Ge(110) surface with each topmost Ge atom bonded to one H atom, etch step (*Ge)(*GeH)2GeH + Br2(g) → (*Ge)(*GeH)GeHBr + *GeHBr (Br2 breaking the Ge-Ge chain bond), A_cell = 1.36 nm² by r2SCAN+rVV10 => shorter of the two new Ge-Br bond lengths in the product 2.34 angstrom, interatomic distance of the longer newly formed Ge-Br bond in the product 2.34 angstrom